{"compound": "AuLi", "space_group": "No. 198", "method": "DFT (PBEsol)", "density of states within about 0.2 eV of the Fermi level [states/eV per atom]": 0.237}
{"compound": "BaSr2Ca3As6", "space_group": "R32", "method": "PET-MAD-S 1.6+D3(BJ) (machine-learned potential)", "volume [Å³ per atom]": 29.1}